Relaxed structures from a DFT study of an ordered monolayer of the phosphonic acid C2H7O3P (R-PO(OH)2 → RPO3H* + H*, R = ethyl, H* on a surface anion) on bare wurtzite ZnO(10-10)

They can include metastable forms, forms that only their symmetry keeps from distorting, and reference structures, such as a clean host or a free molecule. Many lattices were held, and may come from another functional. Learned potentials proposed many of the starting structures, and made any amorphous part.

A slab (4 C, 14 H, 30 O, 2 P and 24 Zn atoms), relaxed in rev-vdW-DF2 with the first 24 atoms held:
74
Lattice="-6.4513 5.1962 0 -3.2257 -5.1962 0 0 0 36" pbc="T T F"
O -4.84 -3.225 1
O -8.066 1.972 1
O -4.84 1.972 1
Zn -8.07 0.163 1.344
Zn -4.844 0.163 1.344
Zn -1.618 0.163 1.344
Zn -3.227 -2.618 1.815
Zn -6.453 2.578 1.815
Zn -3.227 2.578 1.815
O -6.457 -0.655 1.964
O -3.231 -0.655 1.964
O -6.457 4.541 1.964
O -3.223 -3.256 3.765
O -6.449 1.941 3.765
O -3.223 1.941 3.765
Zn -6.452 -0.017 3.878
Zn -3.227 -0.017 3.878
Zn -6.452 5.179 3.878
Zn -4.836 -2.64 4.675
Zn -8.061 2.556 4.675
Zn -4.836 2.556 4.675
O -8.065 -0.666 4.758
O -4.839 -0.666 4.758
O -1.613 -0.666 4.758
O -4.827 -3.254 6.602
Zn -8.091 -0.021 6.641
Zn -4.825 -0.042 6.644
O -4.851 1.94 6.591
O -8.059 1.959 6.588
Zn -1.609 -0.044 6.666
O -6.463 -0.696 7.535
Zn -3.211 -2.655 7.596
O -3.23 -0.657 7.632
Zn -3.232 2.511 7.57
Zn -6.454 2.584 7.572
O -6.445 4.569 7.662
Zn -6.487 -0.01 9.347
O -6.477 1.942 9.441
O -3.174 -3.255 9.487
Zn -3.174 -0.068 9.538
O -3.243 1.921 9.481
Zn -0.047 -0.036 9.588
O -4.89 -0.691 10.345
Zn -4.834 -2.707 10.406
O -8.029 -0.728 10.41
O -1.623 -0.67 10.52
Zn -4.868 2.456 10.467
Zn -8.065 2.556 10.566
H -7.674 -0.476 11.333
H -5.207 -0.479 11.294
H -1.755 -0.35 11.904
O -4.494 -2.948 12.271
O -5.099 1.971 12.336
O -6.41 -0.218 12.39
O -7.678 1.989 12.369
P -6.412 1.248 12.845
O -1.929 -0.128 12.945
P -1.767 1.356 13.401
H -3.89 1.952 13.351
O -3.124 1.856 14.022
H -2.897 -4.173 14.377
H -3.281 -1.678 14.517
C -6.339 1.364 14.646
C -3.843 -3.769 14.772
H -5.372 3.312 14.825
H -7.149 3.386 14.75
H -7.218 0.823 15.033
H -5.449 0.797 14.967
C -6.299 2.813 15.147
C -3.659 -2.343 15.308
H -0.983 0.735 15.548
H -4.612 -1.939 15.68
H -2.936 -2.34 16.138
H -6.334 2.843 16.247

A slab (4 C, 14 H, 30 O, 2 P and 24 Zn atoms), relaxed in rev-vdW-DF2 with the first 24 atoms held:
74
Lattice="-6.4513 5.1962 0 -3.2257 -5.1962 0 0 0 36" pbc="T T F"
O -4.84 -3.225 1
O -8.066 1.972 1
O -4.84 1.972 1
Zn -8.07 0.163 1.344
Zn -4.844 0.163 1.344
Zn -1.618 0.163 1.344
Zn -3.227 -2.618 1.815
Zn -6.453 2.578 1.815
Zn -3.227 2.578 1.815
O -6.457 -0.655 1.964
O -3.231 -0.655 1.964
O -6.457 4.541 1.964
O -3.223 -3.256 3.765
O -6.449 1.941 3.765
O -3.223 1.941 3.765
Zn -6.452 -0.017 3.878
Zn -3.227 -0.017 3.878
Zn -6.452 5.179 3.878
Zn -4.836 -2.64 4.675
Zn -8.061 2.556 4.675
Zn -4.836 2.556 4.675
O -8.065 -0.666 4.758
O -4.839 -0.666 4.758
O -1.613 -0.666 4.758
O -4.855 -3.242 6.601
Zn -8.042 -0.026 6.648
Zn -4.843 -0.023 6.635
Zn -1.612 -0.027 6.635
O -8.063 1.957 6.614
O -4.836 1.957 6.589
Zn -3.243 -2.663 7.602
O -3.228 -0.674 7.568
O -6.437 -0.643 7.636
Zn -6.435 2.543 7.607
Zn -3.239 2.553 7.618
O -6.444 4.541 7.58
Zn -3.24 -0.01 9.404
Zn -0.017 -0.02 9.428
O -3.295 -3.245 9.51
Zn -6.357 0.03 9.491
O -3.303 1.941 9.488
O -6.385 1.989 9.508
O -1.633 -0.753 10.344
O -4.783 -0.743 10.447
O -8.04 -0.536 10.403
Zn -8.072 2.45 10.48
Zn -4.921 -2.76 10.615
Zn -4.829 2.635 10.732
H -1.62 -0.236 11.233
H -8.09 -0.093 11.298
H -4.606 -0.341 11.374
O -6.563 -2.417 12.168
O -1.644 0.995 12.173
O -8.205 1.498 12.236
O -6.136 2.928 12.245
O -4.094 0.356 12.689
P -2.988 1.427 12.85
P -7.063 2.084 13.115
H -5.432 0.636 13.433
O -6.313 0.924 13.881
H -2.08 -1.455 13.961
H -6.219 4.709 14.267
C -7.726 3.14 14.417
H -3.864 -3.036 14.506
H -4.915 -1.602 14.466
C -2.747 1.692 14.619
C -4.781 -2.595 14.919
H -3.694 2.116 14.997
C -6.642 4.038 15.029
H -2.628 0.7 15.086
H -1.738 -2.708 15.175
H -5.821 3.438 15.451
H -0.612 -0.548 15.843
H -4.649 -2.466 16.004

A slab (4 C, 14 H, 30 O, 2 P and 24 Zn atoms), relaxed in rev-vdW-DF2 with the first 24 atoms held:
74
Lattice="-6.4513 5.1962 0 -3.2257 -5.1962 0 0 0 36" pbc="T T F"
O -4.84 -3.225 1
O -8.066 1.972 1
O -4.84 1.972 1
Zn -8.07 0.163 1.344
Zn -4.844 0.163 1.344
Zn -1.618 0.163 1.344
Zn -3.227 -2.618 1.815
Zn -6.453 2.578 1.815
Zn -3.227 2.578 1.815
O -6.457 -0.655 1.964
O -3.231 -0.655 1.964
O -6.457 4.541 1.964
O -3.223 -3.256 3.765
O -6.449 1.941 3.765
O -3.223 1.941 3.765
Zn -6.452 -0.017 3.878
Zn -3.227 -0.017 3.878
Zn -6.452 5.179 3.878
Zn -4.836 -2.64 4.675
Zn -8.061 2.556 4.675
Zn -4.836 2.556 4.675
O -8.065 -0.666 4.758
O -4.839 -0.666 4.758
O -1.613 -0.666 4.758
O -4.834 -3.248 6.609
Zn -8.059 -0.015 6.641
Zn -4.811 -0.047 6.645
O -4.834 1.934 6.576
O -8.079 1.966 6.604
Zn -1.632 -0.038 6.656
Zn -6.44 2.577 7.541
Zn -3.232 -2.655 7.63
O -6.441 -0.688 7.559
Zn -3.237 2.516 7.59
O -6.447 4.564 7.59
O -3.229 -0.658 7.664
Zn -6.368 0.021 9.371
O -6.386 1.969 9.408
O -3.245 -3.272 9.543
Zn -0.062 -0.069 9.485
O -3.263 1.932 9.491
Zn -3.176 -0.051 9.572
O -8.001 -0.608 10.318
Zn -4.851 -2.722 10.524
O -1.596 -0.771 10.458
O -4.854 -0.705 10.468
Zn -8.006 2.464 10.496
Zn -4.803 2.575 10.521
H -7.963 -0.144 11.21
H -5.057 -0.358 11.425
H -1.526 -0.521 11.783
O -7.723 1.327 12.097
O -5.504 -3.215 12.262
O -5.576 2.701 12.276
O -5.518 0.206 12.796
O -1.5 -0.378 12.879
P -6.36 1.507 12.86
P -2.069 0.973 13.398
H -4.232 0.471 13.615
H -3.229 -3.364 14.065
O -3.405 0.73 14.184
C -4.157 -3.579 14.622
H -5 -1.573 14.604
C -6.734 1.876 14.586
H -7.458 2.708 14.566
H -8.055 0.139 14.803
H -5.804 2.265 15.037
H -3.931 -4.396 15.328
C -4.69 -2.334 15.335
C -7.258 0.658 15.357
H -6.452 -0.068 15.53
H -5.559 -2.584 15.961
H -3.912 -1.891 15.975
H -7.661 0.962 16.335

A slab (4 C, 14 H, 30 O, 2 P and 24 Zn atoms), relaxed in rev-vdW-DF2 with the first 24 atoms held:
74
Lattice="-6.4513 5.1962 0 -3.2257 -5.1962 0 0 0 36" pbc="T T F"
O -4.84 -3.225 1
O -8.066 1.972 1
O -4.84 1.972 1
Zn -8.07 0.163 1.344
Zn -4.844 0.163 1.344
Zn -1.618 0.163 1.344
Zn -3.227 -2.618 1.815
Zn -6.453 2.578 1.815
Zn -3.227 2.578 1.815
O -6.457 -0.655 1.964
O -3.231 -0.655 1.964
O -6.457 4.541 1.964
O -3.223 -3.256 3.765
O -6.449 1.941 3.765
O -3.223 1.941 3.765
Zn -6.452 -0.017 3.878
Zn -3.227 -0.017 3.878
Zn -6.452 5.179 3.878
Zn -4.836 -2.64 4.675
Zn -8.061 2.556 4.675
Zn -4.836 2.556 4.675
O -8.065 -0.666 4.758
O -4.839 -0.666 4.758
O -1.613 -0.666 4.758
O -4.861 -3.245 6.6
Zn -8.066 -0.023 6.644
Zn -4.838 -0.026 6.637
Zn -1.597 -0.033 6.644
O -8.054 1.96 6.61
O -4.837 1.952 6.59
Zn -3.239 -2.656 7.575
O -3.222 -0.663 7.577
O -6.45 -0.647 7.599
Zn -6.427 2.537 7.618
Zn -3.248 2.556 7.614
O -6.44 4.533 7.612
Zn -3.183 0.065 9.399
O -3.283 -3.299 9.459
Zn -6.451 -0.013 9.454
O -6.407 1.946 9.515
O -3.3 2.015 9.516
Zn -6.462 5.108 9.502
O -4.793 -0.665 10.352
O -1.652 -0.728 10.372
Zn -8.095 2.493 10.422
Zn -4.851 -2.677 10.476
O -8.028 -0.707 10.463
Zn -4.913 2.481 10.839
H -4.653 -0.237 11.248
H -8.09 -0.151 11.302
H -1.753 -0.449 11.465
O -8.232 1.364 12.065
O -4.161 1.125 12.216
O -5.188 -2.794 12.367
O -6.293 2.959 12.373
O -2.02 -0.151 12.712
P -2.737 1.184 12.914
P -7.191 1.936 13.072
H -5.407 0.764 13.192
O -6.31 0.741 13.654
H -2.475 -2.033 14.072
H -4.399 3.105 14.444
C -1.651 -2.631 14.489
C -2.994 1.442 14.682
H -5.959 -1.591 14.754
H -6.807 4.247 14.945
C -6.716 -2.343 15.011
H -3.703 0.668 15.024
H -8.539 1.673 14.972
H -2.028 1.231 15.169
C -7.254 3.385 15.463
H -6.444 2.782 15.899
H -3.721 2.944 16.084
H -1.427 -1.434 16.288

A slab (2 C, 7 H, 19 O, 1 P and 16 Zn atoms), relaxed in rev-vdW-DF2 with the first 16 atoms held:
45
Lattice="-3.2257 5.1962 0 -3.2257 -5.1962 0 0 0 36" pbc="T T F"
O -4.84 1.972 1
O -1.615 1.972 1
Zn -4.844 0.163 1.344
Zn -1.618 0.163 1.344
Zn -3.227 -2.618 1.815
Zn -3.227 2.578 1.815
O -3.231 -0.655 1.964
O -3.231 4.541 1.964
O -3.223 -3.255 3.765
O -3.223 1.941 3.765
Zn -3.227 -0.017 3.878
Zn -3.227 5.179 3.878
Zn -4.836 2.556 4.675
Zn -1.61 2.556 4.675
O -4.839 -0.666 4.758
O -1.613 -0.666 4.758
Zn -4.836 -0.035 6.643
O -4.847 1.948 6.594
O -1.609 1.95 6.599
Zn -1.608 -0.032 6.653
Zn -3.226 -2.676 7.612
O -3.222 -0.685 7.582
Zn -3.23 2.568 7.56
O -3.22 4.561 7.626
Zn -3.304 -0.036 9.433
O -3.266 1.94 9.427
O -3.221 -3.254 9.537
Zn -6.352 -0.043 9.524
O -1.62 -0.645 10.376
O -4.806 -0.731 10.485
Zn -4.842 2.535 10.5
Zn -1.661 2.515 10.496
H -1.665 -0.177 11.256
H -4.353 -0.399 11.832
O -1.974 1.412 12.112
O -4.374 2.31 12.361
O -3.871 -0.175 12.758
P -3.332 1.298 12.865
H -4.824 -1.994 14.388
C -3.046 1.576 14.617
H -3.28 3.745 14.565
H -2.316 0.816 14.944
C -2.547 2.997 14.905
H -3.997 1.364 15.133
H -2.39 3.135 15.985

A slab (2 C, 7 H, 19 O, 1 P and 16 Zn atoms), relaxed in rev-vdW-DF2 with the first 16 atoms held:
45
Lattice="6.4513 0 0 0 5.1962 0 0 0 36" pbc="T T F"
O 1.611 1.972 1
O 4.837 1.972 1
Zn 1.607 0.163 1.344
Zn 4.833 0.163 1.344
Zn 3.224 2.578 1.815
Zn 6.45 2.578 1.815
O 3.22 4.541 1.964
O 6.446 4.541 1.964
O 0.003 1.941 3.765
O 3.228 1.941 3.765
Zn 3.225 5.179 3.878
Zn 6.45 5.179 3.878
Zn 1.616 2.556 4.675
Zn 4.841 2.556 4.675
O 1.612 4.53 4.758
O 4.838 4.53 4.758
O 1.586 1.946 6.596
O 4.871 1.946 6.597
Zn 1.574 5.16 6.646
Zn 4.881 5.16 6.647
Zn 3.227 2.525 7.54
O 3.227 4.513 7.514
Zn 0.004 2.552 7.634
O 0.002 4.549 7.694
Zn 3.228 5.145 9.347
O 3.225 1.913 9.415
O 0.008 1.952 9.541
Zn 0.005 5.177 9.603
O 1.662 4.478 10.414
O 4.797 4.481 10.408
Zn 1.643 2.463 10.538
Zn 4.816 2.468 10.519
H 2.066 4.748 11.338
H 4.392 4.748 11.335
O 3.239 5.058 12.31
O 1.93 2.033 12.373
O 4.528 2.044 12.351
P 3.236 1.327 12.824
C 3.274 1.323 14.625
H 5.44 1.176 14.831
H 4.608 4.801 14.807
H 2.359 0.808 14.962
H 3.204 2.373 14.954
C 4.538 0.643 15.166
H 4.531 0.627 16.266

A slab (2 C, 7 H, 19 O, 1 P and 16 Zn atoms), relaxed in rev-vdW-DF2 with the first 16 atoms held:
45
Lattice="-3.2257 5.1962 0 -3.2257 -5.1962 0 0 0 36" pbc="T T F"
O -4.84 1.972 1
O -1.615 1.972 1
Zn -4.844 0.163 1.344
Zn -1.618 0.163 1.344
Zn -3.227 -2.618 1.815
Zn -3.227 2.578 1.815
O -3.231 -0.655 1.964
O -3.231 4.541 1.964
O -3.223 -3.255 3.765
O -3.223 1.941 3.765
Zn -3.227 -0.017 3.878
Zn -3.227 5.179 3.878
Zn -4.836 2.556 4.675
Zn -1.61 2.556 4.675
O -4.839 -0.666 4.758
O -1.613 -0.666 4.758
Zn -4.842 -0.035 6.642
O -4.83 1.947 6.593
O -1.617 1.951 6.6
Zn -1.62 -0.031 6.652
Zn -3.22 -2.628 7.558
O -3.233 -0.635 7.624
Zn -3.227 2.52 7.613
O -3.231 4.511 7.58
O -3.185 -3.255 9.425
Zn -6.374 -0.035 9.431
Zn -3.33 -0.045 9.523
O -3.239 1.941 9.539
O -1.608 -0.648 10.365
O -4.876 -0.729 10.488
Zn -4.841 2.537 10.509
Zn -1.569 2.52 10.483
H -1.56 -0.166 11.239
H -5.312 -0.385 11.855
O -1.242 1.378 12.075
O -2.103 -2.846 12.377
O -5.762 -0.146 12.788
P -3.127 -3.884 12.864
C -3.5 -3.617 14.601
H -2.24 0.632 14.577
H -3.881 -2.584 14.674
H -0.917 -0.46 15.049
C -1.296 0.569 15.139
H -2.548 -3.66 15.155
H -1.51 0.768 16.199

A slab (4 C, 14 H, 46 O, 2 P and 40 Zn atoms), relaxed in rev-vdW-DF2 with the first 40 atoms held:
106
Lattice="3.2257 10.3924 0 -6.4513 5.1962 0 0 0 36" pbc="T T F"
O -1.615 1.972 1
O -4.84 7.168 1
O -1.615 7.168 1
O 1.611 7.168 1
O -1.615 12.364 1
Zn -4.844 5.359 1.344
Zn -1.618 5.359 1.344
Zn 1.607 5.359 1.344
Zn -1.618 10.555 1.344
Zn 1.607 10.555 1.344
Zn -0.001 2.578 1.815
Zn -3.227 7.774 1.815
Zn -0.001 7.774 1.815
Zn -3.227 12.97 1.815
Zn -0.001 12.97 1.815
O -3.231 4.541 1.964
O -0.005 4.541 1.964
O -3.231 9.737 1.964
O -0.005 9.737 1.964
O -3.231 14.933 1.964
O 0.003 1.941 3.765
O -3.223 7.137 3.765
O 0.003 7.137 3.765
O -3.223 12.333 3.765
O 0.003 12.333 3.765
Zn -3.227 5.179 3.878
Zn -0.001 5.179 3.878
Zn -3.227 10.376 3.878
Zn -0.001 10.376 3.878
Zn -3.227 15.572 3.878
Zn -1.61 2.556 4.675
Zn -4.836 7.752 4.675
Zn -1.61 7.752 4.675
Zn 1.616 7.752 4.675
Zn -1.61 12.948 4.675
O -4.839 4.53 4.758
O -1.613 4.53 4.758
O -4.839 9.726 4.758
O -1.613 9.726 4.758
O 1.612 9.726 4.758
O -1.618 1.95 6.62
Zn 1.601 5.183 6.641
O -4.832 7.137 6.582
O -1.584 7.136 6.596
O 1.589 7.16 6.598
O -1.626 12.337 6.583
Zn -1.598 5.15 6.656
Zn -4.835 5.156 6.651
Zn 1.588 10.347 6.664
Zn -1.601 10.356 6.65
Zn -3.209 7.745 7.541
Zn 0.027 2.544 7.564
O -3.224 4.518 7.594
O 0.018 4.533 7.626
Zn 0 7.757 7.635
O -3.233 9.732 7.575
Zn -0.034 12.922 7.576
Zn -3.24 12.959 7.562
O -3.226 14.948 7.598
O -0.021 9.75 7.661
O -3.225 7.175 9.422
Zn -3.22 10.368 9.421
O -3.223 12.325 9.421
O 0.031 1.922 9.494
Zn -3.137 5.206 9.462
Zn -0.045 5.177 9.522
O 0.01 7.149 9.539
Zn 3.121 10.318 9.505
O -0.068 12.302 9.517
Zn 0.048 10.301 9.605
Zn -1.63 2.677 10.127
O -1.613 4.521 10.424
O -4.814 4.56 10.373
O -4.828 9.667 10.444
Zn -1.62 7.637 10.519
Zn -4.815 7.666 10.515
O -1.661 9.681 10.472
O 1.618 9.692 10.489
Zn -1.664 12.932 10.493
Zn 1.646 7.785 10.556
H -4.781 5.002 11.264
H -4.769 10.229 11.281
H -1.856 9.954 11.44
O 1.946 6.551 12.057
O -4.502 6.63 12.151
O -1.977 7.138 12.343
O -2.168 12.792 12.348
O -2.555 10.332 12.855
P -3.171 11.745 12.886
H -1.978 4.378 13.051
P -3.309 6.99 13.09
H -3.69 3.891 13.226
H -3.184 9.16 13.499
C -2.824 4.319 13.753
O -3.646 8.303 13.884
C -3.149 5.701 14.333
H 0.768 6.377 14.525
H -3.829 13.294 14.547
H -2.558 3.622 14.561
C -3.601 12.215 14.575
H -4.083 5.69 14.919
H -2.347 6.049 15.005
C 1.666 6.224 15.142
H -4.573 10.341 15.173
H -2.693 12.088 15.189
H 1.442 6.555 16.167

A slab (4 C, 14 H, 46 O, 2 P and 40 Zn atoms), relaxed in rev-vdW-DF2 with the first 40 atoms held:
106
Lattice="3.2257 10.3924 0 -6.4513 5.1962 0 0 0 36" pbc="T T F"
O -1.615 1.972 1
O -4.84 7.168 1
O -1.615 7.168 1
O 1.611 7.168 1
O -1.615 12.364 1
Zn -4.844 5.359 1.344
Zn -1.618 5.359 1.344
Zn 1.607 5.359 1.344
Zn -1.618 10.555 1.344
Zn 1.607 10.555 1.344
Zn -0.001 2.578 1.815
Zn -3.227 7.774 1.815
Zn -0.001 7.774 1.815
Zn -3.227 12.97 1.815
Zn -0.001 12.97 1.815
O -3.231 4.541 1.964
O -0.005 4.541 1.964
O -3.231 9.737 1.964
O -0.005 9.737 1.964
O -3.231 14.933 1.964
O 0.003 1.941 3.765
O -3.223 7.137 3.765
O 0.003 7.137 3.765
O -3.223 12.333 3.765
O 0.003 12.333 3.765
Zn -3.227 5.179 3.878
Zn -0.001 5.179 3.878
Zn -3.227 10.376 3.878
Zn -0.001 10.376 3.878
Zn -3.227 15.572 3.878
Zn -1.61 2.556 4.675
Zn -4.836 7.752 4.675
Zn -1.61 7.752 4.675
Zn 1.616 7.752 4.675
Zn -1.61 12.948 4.675
O -4.839 4.53 4.758
O -1.613 4.53 4.758
O -4.839 9.726 4.758
O -1.613 9.726 4.758
O 1.612 9.726 4.758
O -1.619 1.949 6.619
Zn 1.598 5.182 6.642
O -4.832 7.137 6.58
O -1.579 7.134 6.593
O 1.597 7.16 6.597
Zn -1.599 10.356 6.649
O -1.624 12.337 6.583
Zn -1.6 5.148 6.656
Zn -4.834 5.156 6.65
Zn 1.588 10.347 6.664
Zn -3.207 7.748 7.528
Zn 0.026 2.544 7.56
O -3.225 4.515 7.594
O 0.015 4.532 7.627
Zn 0.007 7.757 7.628
O -3.233 9.733 7.572
Zn -0.035 12.919 7.58
Zn -3.235 12.961 7.564
O -3.225 14.949 7.598
O -0.021 9.75 7.661
O -3.219 7.167 9.403
Zn -3.217 10.379 9.414
O -3.209 12.334 9.426
O 0.036 1.917 9.489
Zn -3.141 5.198 9.462
Zn -0.057 5.176 9.526
O 0.025 7.146 9.528
Zn 3.126 10.313 9.505
O -0.068 12.3 9.52
Zn 0.049 10.3 9.607
Zn -1.625 2.668 10.124
O -1.622 4.511 10.431
O -4.816 4.551 10.387
O -4.828 9.677 10.43
Zn -1.612 7.64 10.486
Zn -4.805 7.683 10.487
O -1.664 9.678 10.467
O 1.621 9.69 10.489
Zn -1.657 12.922 10.521
Zn 1.654 7.782 10.559
H -4.781 5.015 11.266
H -4.763 10.233 11.271
H -1.869 9.926 11.44
O 1.963 6.545 12.052
O -4.476 6.662 12.119
O -1.931 7.099 12.302
O -2.122 12.715 12.377
O -2.598 10.255 12.853
P -3.161 11.689 12.893
P -3.251 6.909 13.053
H -2.822 4.638 13.477
H -3.151 9.035 13.581
O -3.528 8.152 13.979
C -3.132 5.473 14.129
H -5.24 4.916 14.173
H 0.775 6.308 14.511
C -3.597 12.154 14.582
H -3.825 13.233 14.557
H -2.297 5.667 14.822
C -4.428 5.146 14.878
C 1.667 6.161 15.138
H -4.567 10.28 15.176
H -2.693 12.025 15.2
H -4.282 4.268 15.523
H -4.746 5.989 15.509
H 1.429 6.494 16.159

A slab (4 C, 14 H, 46 O, 2 P and 40 Zn atoms), relaxed in rev-vdW-DF2 with the first 40 atoms held:
106
Lattice="-12.9026 5.1962 0 -3.2257 -5.1962 0 0 0 36" pbc="T T F"
O -8.066 -3.225 1
O -4.84 -3.225 1
O -14.517 1.971 1
O -11.291 1.972 1
O -8.066 1.972 1
Zn -14.521 0.163 1.344
Zn -11.295 0.163 1.344
Zn -8.07 0.163 1.344
Zn -4.844 0.163 1.344
Zn -1.618 0.163 1.344
Zn -6.453 -2.618 1.815
Zn -3.227 -2.618 1.815
Zn -12.904 2.578 1.815
Zn -9.678 2.578 1.815
Zn -6.453 2.578 1.815
O -12.908 -0.656 1.964
O -9.682 -0.656 1.964
O -6.457 -0.656 1.964
O -3.231 -0.656 1.964
O -12.908 4.541 1.964
O -6.449 -3.256 3.765
O -3.223 -3.256 3.765
O -12.9 1.941 3.765
O -9.674 1.941 3.765
O -6.449 1.941 3.765
Zn -12.903 -0.017 3.878
Zn -9.678 -0.017 3.878
Zn -6.452 -0.017 3.878
Zn -3.227 -0.017 3.878
Zn -12.903 5.179 3.878
Zn -8.061 -2.64 4.675
Zn -4.836 -2.64 4.675
Zn -14.513 2.556 4.675
Zn -11.287 2.556 4.675
Zn -8.061 2.556 4.675
O -11.29 -0.666 4.758
O -8.065 -0.666 4.758
O -4.839 -0.666 4.758
O -1.613 -0.666 4.758
O -11.29 4.53 4.758
O -4.845 -3.249 6.595
Zn -8.074 -0.007 6.635
Zn -4.836 -0.025 6.63
Zn -1.6 -0.035 6.646
O -14.509 1.921 6.583
O -4.842 1.948 6.585
O -11.278 1.973 6.631
O -8.054 1.97 6.595
Zn -14.501 -0.076 6.673
Zn -11.305 -0.022 6.665
Zn -3.214 -2.643 7.535
Zn -6.466 -2.658 7.569
Zn -9.67 -2.593 7.566
O -6.451 -0.678 7.554
O -9.666 -0.615 7.602
O -3.227 -0.649 7.602
Zn -12.927 2.512 7.601
Zn -9.637 2.571 7.615
O -12.919 4.511 7.612
O -12.896 -0.635 7.661
O -3.2 -3.222 9.419
Zn -6.446 0.033 9.365
O -6.4 1.971 9.427
O -6.491 -3.257 9.485
Zn -9.781 -0.057 9.522
Zn -16.025 -0.006 9.474
Zn -3.25 -0.032 9.462
O -9.617 1.921 9.535
O -12.946 1.941 9.554
Zn -12.861 -0.08 9.664
Zn -11.262 2.7 10.158
Zn -4.842 -2.723 10.394
O -4.866 -0.729 10.369
O -8.025 -0.64 10.363
O -1.605 -0.636 10.424
Zn -8.066 -2.635 10.514
O -11.266 -0.73 10.492
O -11.307 4.548 10.482
Zn -14.545 2.488 10.558
Zn -7.982 2.564 10.596
H -7.962 -0.15 11.237
H -1.57 -0.175 11.302
H -5.104 -0.452 11.358
O -4.613 -3.591 12.135
O -7.608 1.33 12.111
O -8.465 -2.904 12.37
O -2.147 -2.887 12.409
O -5.664 -0.211 12.688
P -6.235 1.219 12.862
P -3.503 -3.103 13.103
H -11.792 4.721 13.132
H -4.647 -1.17 13.429
H -13.486 4.21 13.381
O -3.948 -1.788 13.851
C -12.614 4.677 13.864
C -3.285 -4.323 14.405
C -6.518 1.514 14.618
H -7.036 2.484 14.698
H -12.308 4.015 14.689
H -4.213 -4.34 14.999
H -7.221 0.738 14.965
H -2.485 -3.931 15.056
H -7.748 -2.925 15.062
H -4.715 0.531 15.375
C -5.219 1.507 15.435
H -5.429 1.716 16.494
